Calculated properties

Compound & Symmetry & experiment & Theory & Shear modulus G [GPa] & E [GPa] & Poisson's coefficient ν & Theoretical density [g/cc] & Bulk modulus −V(∂P/∂V) [GPa] & A$_{U}$ \\
\hline
orthorhombic ThBa₃Se₇ & #44 & - & r2SCAN+rVV10 & 21.2 & 54.8 & 0.29 & 5.73 & 43.9 & 0.31 \\
ScLa$_{2}$SbO$_{7}$ & No. 74 & - & r²SCAN & 87.4 & 223 & 0.28 & 6.06 & 167 & 0.04 \\
MnP-type ruthenium monophosphide & - & density 8.194 g/cm³ (x-ray) & r²SCAN & 101 & 260 & 0.29 & 8.13 & 205 & 0.39 \\
Sc6AsS3 & P21/m & - & r²SCAN & 49.4 & 125 & 0.26 & 3.72 & 87.2 & 0.34 \\
La2NiRh3 & R-3m & - & r²SCAN & 39.8 & 109 & 0.37 & 9.91 & 137 & 0.75 \\
LaPt4In6 & I-42m & - & r²SCAN & 53.8 & 138 & 0.28 & 10.8 & 107 & 0.23 \\
BiInNi$_{2}$Ti$_{2}$ & No. 122 & - & r²SCAN & 63.9 & 164 & 0.28 & 8.35 & 124 & 0.04 \\
GaRh$_{4}$La$_{2}$Sb$_{3}$ & No. 115 & - & r²SCAN & 36.7 & 100 & 0.37 & 8.90 & 124 & 0.81 \\
Chevrel phase Mo$_{6}$TbSe$_{8}$ & - & - & r²SCAN & 39.7 & 102 & 0.29 & 7.34 & 76.5 & 0.95 \\
Mn$_{3}$Cs$_{2}$S$_{4}$ & No. 72 & density 3.83 g/cm³ (orthorhombic, single crystal, pycnometry) & r2SCAN+rVV10 & 19.6 & 49.0 & 0.25 & 4.00 & 32.3 & 0.09 \\
Li4PbO4 & Cmcm & density 4.98 g/cm³ (orthorhombic) & r²SCAN & 41.0 & 104 & 0.26 & 5.08 & 70.7 & 0.26 \\
MgSe$_{2}$O$_{7}$ & No. 2 & - & r²SCAN & 17.5 & 43.6 & 0.25 & 3.25 & 23.7 & 2.5 \\